[r²SCAN] m-ZrO2, Ca at the Zr position next to N at the O position, +3 charge state, on the oxygen site with 3 zirconium neighbors between 2.05 and 2.16 Å (remark: such values missed their lab check, which had only other elements): initial-state Zr 3d binding-energy shift from the perfect crystal (one atom 2.5 Å from the defect's centre) = 0.59 eV, initial-state Zr 3d binding-energy shift from the perfect crystal (one atom 3.0 Å from the defect's centre) = 0.47 eV, initial-state Zr 3d binding-energy shift from the perfect crystal (one atom 3.5 Å from the defect's centre) = 0.81 eV